{"compound": "ZrCuInAl", "space_group": "Pmmm", "method": "PBEsol", "remark": "without LO-TO splitting", "top optical phonon [cm⁻¹]": 329}
{"compound": "tetragonal Hf1 In1 Zr1", "space_group": "P4/nmm", "method": "PBEsol", "remark": "without LO-TO splitting", "top optical phonon [cm⁻¹]": 185}